{"formula": "amorphous InGaZnO4 of low density (4.75 g/cm³)", "case": "O atom (bonded to 2 Ga and 1 Zn at 1.82 to 2.14 Å), defect-free, quenched sample 2", "xc": "r2SCAN", "remark": "such values missed their lab check; a learned potential made the glass", "C_Q(¹⁷O) [MHz]": -5.43, "EFG asymmetry parameter η": 0.61}